DFT results

compound & case & method & remark & result \\
\hline
the reaction Ru(CH3)Cp(CO)* → Ru(CH3)(Cp)* + CO* on Ru(0001) & - & r2SCAN+rVV10//rev-vdW-DF2 & this method puts whole depositions too far uphill & reaction energy E_rxn, non-interacting separate adsorbates -0.34 eV \\
O-covered Mo(110) (3.6 O atoms per nm² on the terrace) & etch step *MoO + *O → MoO2(g) (the Mo is an adatom, and takes O from the terrace), 1.12 nm² surface cell & r2SCAN+rVV10 & not checked against measurements & E_rxn to the adsorbed product state -0.16 eV \\